Simulation summary

Calculations on an O atom (bonded to 3 In at 2.09 to 2.12 Å) in amorphous InGaZnO4 (cooled at 3 K/ps) (defect-free, quenched sample 5) with r2SCAN with semicore states (remark: such values missed their lab check; a learned potential made the glass) yield a C_Q (e²qQ/h) of ¹⁷O of 4.53 MHz.